Q: What does transition-state theory on optB88-vdW//r2SCAN+rVV10 give for tetrakis(dimethylamido)molybdenum adsorbed on a full inhibitor layer of acetylacetone (enol) (bound by Hacac + OH* → C5H7O2* + H2O; 3.6 per nm²), less one molecule per cell, on amorphous Al2O3 with 7.2 OH per nm² (1.11 nm² cell, gas at 10 Pa) (remark: not checked against measurements; one patch of a glass that a learned potential made; the slab has a lower form; with estimated vibrations)?
A: The log10(equilibrium coverage) of the molecularly adsorbed species at 250 °C, as a fraction of sites and with reactions neglected is -5.6.

Task: estimate the transition-state theory on ωB97M-V//r2SCAN+rVV10 result for Mo(CO)6 adsorbed on a full inhibitor layer of methanesulfonic acid (bound by MeSO3H + NH2* → CH3SO3* + NH3; 3.4 per nm²) on amorphous Si3N4 with 4.3 NH2 and 4.3 NH per nm² (1.16 nm² cell, gas at 10 Pa) (remark: not checked against measurements; one patch of a glass that a learned potential made; the slab has a lower form; with estimated vibrations).
Answer: log10(equilibrium coverage) of the molecularly adsorbed species at 250 °C, as a fraction of sites and with reactions neglected -6.3

Q: What does transition-state theory on HSE06-D3(BJ)//r2SCAN+rVV10 give for TiCl4 adsorbed on amorphous HfO2 with 6.7 OH per 100 Å² of surface (in-plane cell area 1.19 nm², pressure of the gas 10 Pa) (remark: not checked against measurements; includes a surface proton's move; one patch of a glass that a learned potential made; the adsorbed molecule has a nearly broken bond)?
A: The log10(equilibrium coverage) of the molecularly adsorbed species at 250 °C, as a fraction of sites and with reactions neglected is 0.0.

Q: What does transition-state theory on HSE06-D3(BJ)//r2SCAN+rVV10 give for aniline adsorbed on Si(110) at 1 ML H coverage (one H on every top-layer Si) (in-plane cell area 1.25 nm², pressure of the gas 10 Pa) (remark: not checked against measurements)?
A: The log10(equilibrium coverage) of the molecularly adsorbed species at 250 °C, as a fraction of sites and with reactions neglected is -7.6.